Within HSE06 hybrid DFT, carbon interstitial near the interface of nitrided SiO2 on polar 4H-SiC surfaces (0.4 Å into the 4H-SiC from interface 1, the Si face, (0001), of 4H-SiC against nitrided SiO2, bonded to 4 Si at charge +2, bonded to 4 Si at charge -2) (remark: one site in one model; shallow levels aren't counted; the defect moves or rebonds away from this site; a charge may be bound only by the small cell; its depth differs with its charge) is found to have a favored charge state with the Fermi energy at the 4H-SiC VBM of 2 e and a stable charge state at the CBM of 4H-SiC of -2 e.